Computed values

formula; case; functional; remark; log10 of the Eyring rate constant per bond (s⁻¹) at 80 °C and 1 M etchant
breaking of the Ge-H bond by aqueous HF2⁻ in germanium modeled as the cluster GeH(GeH3)2-H; 1 M etchant, +4 explicit H2O, direct reaction, no adduct formed; PBE0-D3(BJ)/SMD//B3LYP-D4; "this method missed its lab check; the change with temperature is unreliable; ωB97M-V's barriers for Ge and SiGe are far above those from measured etch rates"; -8.2